First-principles data

Crystal, Symmetry, Case, Method, Remark, Result
wet chemical oxidation of the Si-Si bond in silicon (cluster model SiH2F-SiH3) by aqueous HO2⁻, -, "stepwise oxidation mechanism, 3 additional explicit waters, etchant concentration 1 mol/L", DLPNO-CCSD(T)/CBS//B3LYP-D4 plus ωB97M-V/SMD solvation, this method missed its lab check, Gibbs free energy of activation ΔG‡ at 25 °C for the greatest climb from the reactants or any previously reached minimum 20.5 kJ/mol; decadic logarithm of the Eyring–Polanyi rate per bond in s⁻¹ at 25 °C with etchant at 1 mol dm⁻³ 9.2
atomic H adsorbed on Ru(10-15) precovered with 1.2 dmpd per nm², -, "1.69 nm² cell, dmpd: 2,4-dimethylpentadienyl", rev-vdW-DF2, this method missed its lab check on clean surfaces; the clean surface's cell may differ in width, change in E_ads with respect to the pristine surface (positive = less strongly bound) 0.00 eV
c-BN, -, "S_N–C_B center, charge +1, spin 1/2, about C3v symmetry, nucleus: N with 4 B at 1.53 to 1.58 Å, 4.39 Å from the atom with the most spin, mean of 3 alike", HSE06, -, principal component of A(¹⁴N) with the smallest absolute value 3.78 MHz; ¹⁴N principal hyperfine coupling constant (middle by magnitude) 3.79 MHz; largest-magnitude principal component of the nitrogen-14 hyperfine interaction 5.12 MHz; core-polarization contribution to the ¹⁴N isotropic hyperfine coupling constant -0.25 MHz
amorphous In-Zn-O with In:Zn = 2:1, -, "O atom (bonded to 2 In and 1 Zn; 3.94 Å from the defect) at interstitial H (charge +1; as a hydroxyl; nearest metals In at 2.7 Å, In at 2.8 Å, Zn at 2.8 Å, In at 2.9 Å and In at 3.1 Å)", r²SCAN, such values missed their lab check; a learned potential made the glass, nuclear quadrupole coupling constant C_Q of ¹⁷O 4.23 MHz; quadrupole asymmetry parameter η 0.55
bare amorphous Al2O3, -, "one impact of a neutral 35 eV Ar atom, incident along the normal, on a line that passes 0.79 Å from O 0.6 Å below the top and 0.88 Å from Al 1.2 Å below the top, slab at 0 K", r²SCAN molecular dynamics, "one trajectory, not a mean; a learned potential made the glass", maximum depth d_max of Ar below the topmost host atom (negative above it) 0.26 Å; smallest projectile–Al internuclear distance during the collision 1.54 Å; smallest projectile–O internuclear distance during the collision 1.63 Å; largest kinetic energy acquired by a recoiling Al atom of the target 10.53 eV; largest kinetic energy acquired by a recoiling O atom of the target 7.85 eV
a single W adatom on Al(111) with Zr in a quarter of its top layer, -, -, PBEsol, "the same calculation in r2SCAN+rVV10 missed its lab check on metal adatoms; the adatom is metastable, as it's lower once it enters or rearranges the surface; functionals disagree on its spin; the added element's arrangement is assumed", "E_ads (vs. isolated atom, negative = bound) -4.365 eV"
OH-terminated α-cristobalite SiO2(101) with 4.9 single Si-OH groups per nm², -, "band of the bend of OH bonded to Ru and Si (one mode per cell) at the reacting site before the step O-Ru(EtCp)* + N2H4 → O-Ru(NHNH2)* + EtCpH (earlier: Ru(EtCp)(dmpd) binds at O-H and loses dmpd as Hdmpd; dmpd = 2,4-dimethylpentadienyl), 1.6 nm² surface cell", rev-vdW-DF2, not checked against measurements, IR band intensity per simulation cell (electric field along the surface normal) 0.4 km/mol
SiCl3⁻ + t-Bu channel of dissociative electron attachment to gas-phase Si(tBu)Cl3, -, -, CCSD(T)//ωB97X-D3(BJ), not checked against measurements, minimum energy thermochemically required for the reaction at 0 K 0.84 eV
orthorhombic ZrSi2, No. 63, "solute Ir atoms, Δμi ≤ 0 and vacancy E_f ≥ 0 as the only bounds on the rich limits, no limits from other compounds", PBEsol on r²SCAN geometries, not checked against measurements, "activation energy for interstitial diffusion at equilibrium under Zr-rich conditions, referenced to the most stable site 3.42 eV; activation energy for interstitial diffusion at equilibrium under Si-rich conditions, referenced to the most stable site 3.15 eV"
"aqueous conversion of [Sn(C2H7NO)(OH)(H2O)]⁺ (distorted seesaw, singlet, ligand bound by 1 alcohol OH and 1 amine N, protonated at coordinated alcohol O) to [Sn(C2H7NO)(OH)]⁺ (trigonal pyramidal, singlet, ligand bound by 1 alcohol OH and 1 amine N, protonated at coordinated alcohol O)", -, "balanced by liquid water; ligand, in any protonation state: ethanolamine", PBE0-D3(BJ)/SMD//B3LYP-D4 with no outer waters, not checked against measurements, standard Gibbs energy difference (products − reactants) at 25 °C 0.4 kJ/mol
ScAl, Pm-3m, Os on Sc's site, r²SCAN, -, partial charge on osmium from Bader analysis -4.00 e; Os magnetic moment 0 μ_B; relaxation volume ΔV_rel -6.3 Å³; shortest osmium-aluminum distance 2.58 Å; shortest osmium-scandium distance 2.78 Å
"CH2CHCH(ads) → CHCHCH(ads) + H(ads) on NiSi(010) (Ni/Si termination, b < a < c)", -, -, harmonic transition-state theory on r²SCAN+rVV10//rev-vdW-DF2, the same calculation in rev-vdW-DF2 missed its lab check on barriers, "log10(k1/s⁻¹), forward step, T = 200 °C 3.4; log10(k1/s⁻¹), forward step, T = 300 °C 5.2; log10(k1/s⁻¹), forward step, T = 400 °C 6.5; 300 °C reverse rate constant per site at unit coverages, log10(k/s⁻¹) 4.8"
CdTe (F-43m) with Na on 3.12% of the Cd sites (4.5×10²⁰ cm⁻³), -, "periodic array of neutral dopants, at the undoped r2SCAN+rVV10 lattice, no spin-orbit coupling", HSE06 on r²SCAN geometries, not checked against measurements, hole–dopant scattering potential (rms matrix element × cell volume) for states 0.48 Å⁻¹ apart and 0.18 eV from the band edge 42 eV Å³
elementary step SiF2CH3* + * → SiFCH3* + F* on tetragonal WSi2(112) with Si termination, -, -, harmonic transition-state theory on RPBE//rev-vdW-DF2, "the surface itself rearranges; the barrier may be far too high, as the top wasn't joined to the reactant; no saddle, as the path falls straight to the products", "log10(k1/s⁻¹), forward step, T = 200 °C 4.5; log10(k1/s⁻¹), forward step, T = 300 °C 5.7; log10(k1/s⁻¹), forward step, T = 400 °C 6.7; 300 °C reverse rate constant per site at unit coverages, log10(k/s⁻¹) 6.4"
Zr2Al2O7 in the amorphous state, -, "one Ne atom, at one cell's bottleneck, in a ring of 4 Al, 1 Zr and 5 O atoms, centred 1.46 Å from the nearest atom of the undisturbed glass, closest contact Ne to O 2.18 Å, at the transition state", r²SCAN+rVV10, a learned potential made the glass; bonds of the glass change, atoms-in-molecules (AIM) charge on neon -0.07 e; largest shift in position of a host atom 1.26 Å; distortion energy of the glass matrix 1.58 eV; residual deformation energy of the host after guest removal 0.95 eV
"splitting of Zn(OH)(H2O)2-OIn(OH)2(H2O) at the Zn-O linkage by aqueous HF etchant (cluster model for IGZO, ITO and other In, Ga, Zn or Sn oxides)", -, "microsolvated by 3 extra waters, 1 mol/L etchant, metal binds the entering ligand first", PBE0-D3(BJ)/SMD//B3LYP-D4, "this method missed its lab check; the metal has fewer neighbors than in many solids, so may react far more easily than its film; the metal may hold too few waters; ωB97M-V's barriers on metals are below measured ones; forms with a further bridge, which can be much lower, were left out", Gibbs free energy of activation ΔG‡ at 25 °C for the greatest climb from the reactants or any previously reached minimum 40.9 kJ/mol; decadic logarithm of the Eyring–Polanyi rate per bond in s⁻¹ at 25 °C with etchant at 1 mol dm⁻³ 5.6
hexagonal ZrB2, No. 191, "solute Rh atoms, Δμi ≤ 0 and vacancy E_f ≥ 0 as the only bounds on the rich limits, no limits from other compounds", RPBE on r²SCAN geometries, not checked against measurements; may not be converged with the cell's size; this route is in doubt, "activation energy for interstitial diffusion at equilibrium under Zr-rich conditions, referenced to the most stable site 7.56 eV; activation energy for interstitial diffusion at equilibrium under B-rich conditions, referenced to the most stable site 8.68 eV"
amorphous In-Ga-O with In:Ga = 1:5, -, "O atom (bonded to 1 In and 2 Ga; 3.91 Å from the defect) at interstitial H (charge +1; as a hydroxyl; nearest metals Ga at 2.5 Å, Ga at 2.6 Å, In at 2.7 Å, Ga at 3.2 Å and Ga at 3.4 Å)", r²SCAN, "not checked against measurements; a learned potential made the glass; includes a lasting rearrangement of the glass; without the cell's charged background, about 0.2 eV higher per unit of positive charge; with the core hole its sign may differ", "initial-state O 1s core-level binding energy shift relative to the O average in the defect-free film -0.39 eV; O 1s binding energy shift in the initial-state approximation, relative to the same atom without the defect -0.02 eV"
shorted FeCAP made of (111)-oriented Pca21 ZrO2 and Ru(0001) electrodes, -, "6 cation planes thick, hcp Ru strained to fit the film, abrupt single-domain model, polarization counted from cubic fluorite, polarized from bottom to top, with one O vacancy just above cation plane 1 from the bottom (by its place in the cubic fluorite), on a site that is threefold in the bulk, one per 46 Å², neutral cell", RPBE on r²SCAN+rVV10 geometries, "not checked against measurements; the vacancy moved to another sort of site, and these values are for that one", "E_f(vacancy) (vs. O2 at 0 K, uncorrected) 3.10 eV"
4H-SiC, -, "F_C–B_Si center, 4H polytype, charge +1, spin 1/2, on the hexagonal site of Si and the quasi-cubic site of C, about C1 symmetry, nucleus: Si with 1 F at 1.83 Å and 3 C at 1.83 to 1.85 Å, 3.47 Å from the atom with the most spin", HSE06, this charge is never the stable one, atomic spin population (Voronoi partitioning) 0.035 electrons; l = 0 projected spin population in the atom's PAW sphere 0.001 electrons; PAW-sphere p spin population of the atom 0.015 electrons
3R-MoS2, R3m, "Br on S's site, on the 3a site with 3 Mo neighbours at a mean 2.40 Å", HSE06, -, "nearest-neighbor Br-Mo distance (charge state 0) 2.59 Å; Br displacement from the ideal lattice site, charge state 0 0.31 Å; nearest-neighbor Br-Mo distance (charge state -1) 2.69 Å; Br displacement from the ideal lattice site, charge state -1 0.34 Å"
rock salt Zn0.67Mg0.33O with Sr on 4.17% of the cation sites, -, "stress-free, one quasi-random Zn30Mg16Sr2O48 cell", HSE06 on r²SCAN+rVV10 geometries, not checked against measurements, "valence-band maximum relative to that of the wurtzite phase, aligned at the anions 0.37 eV; lowest unoccupied level relative to that of the wurtzite phase, aligned at the anions 0.46 eV"
"zinc-blende ZnS(110) at one H2S per top Zn, of which 1/3 have split into SH and H", -, "surface S atom (bonded to H and Zn, and to Al of the adsorbate; donating an H bond to S; level with the adsorbate-free surface's top heavy atom; one of 2 alike) beside the adsorbed product of the step S-H* + AlMe3 → S-AlMe2* + CH4, 0.82 nm⁻² coverage", HSE06 ΔSCF on r²SCAN+rVV10 geometries, "its lab check passed, but had no case like this; the surface is metastable, as it has a lower form; the product may have lower forms", "S 2p3/2 BE (vs. E_vac of the adsorbate-free surface, one-point calibration to experiment) 167.21 eV; ΔBE(S 2p3/2) vs. the substrate peak 0.85 eV"
the gas-phase ligand exchange InF3 + Si(CH3)3(N(CH3)2) → In(N(CH3)2)F2 + SiF(CH3)3, -, -, ωB97M-V//ωB97X-D3(BJ), not checked against measurements, heat of reaction ΔH at 298 K -67.6 kJ/mol; reaction Gibbs energy ΔrG at 100 °C and 1 bar -69.0 kJ/mol; reaction Gibbs energy ΔrG at 200 °C and 1 bar -69.0 kJ/mol; reaction Gibbs energy ΔrG at 300 °C and 1 bar -68.9 kJ/mol; reaction Gibbs energy ΔrG at 400 °C and 1 bar -68.8 kJ/mol